DFT results

According to r2SCAN meta-GGA, Ba2IrO6Zn [Fm-3m, cubic] (remark: not the ground state; without LO-TO splitting) has an ω<sub>max</sub>(Γ) of 733 1/cm.
According to HSE06 hybrid DFT, Sc<sub>3</sub>AgAl<sub>2</sub> [No. 123] (in the unit cell of Sc<sub>3</sub>CuAl<sub>2</sub>) has a N(E) within ~0.2 eV of E<sub>F</sub> of 0.446 states/eV per atom.